| Compound | Symmetry | Case | Functional | Remark | e²qQ/h for ⁶⁹Ga [MHz] | ηQ | N↑ − N↓ in the atom's Voronoi cell [electrons] | s-orbital spin population in the atom's PAW sphere [electrons] | Integrated p spin density inside the atomic PAW sphere [electrons] | d-orbital spin population in the atom's PAW sphere [electrons] |
|---|---|---|---|---|---|---|---|---|---|---|
| wurtzite GaN | - | Fe atom occupying a Ga lattice site neighboring an O atom occupying a N lattice site (Fe_Ga–O_N), charge +1, spin 5/2, about Cs symmetry, nucleus: Ga with 4 N at 1.94 to 1.95 Å, 3.2 Å from the atom with the most spin | hybrid DFT (HSE06) | - | -3.79 | 0.73 | 0.011 | 0.002 | 0.007 | 0.004 |
| beta-Ga2O3 | C2/m | Fe on Ga's site next to In on Ga's site, charge +1, spin 2, on the Ga site with 6 O at a mean 2.00 Å and the Ga site with 6 O at a mean 2.00 Å, about C1 symmetry, nucleus: Ga with 4 O at 1.82 to 1.89 Å, 3.39 Å from the atom with the most spin | hybrid DFT (HSE06) | the ground state is unsure | 23.5 | 0.37 | 0.005 | 0.002 | 0.003 | 0.001 |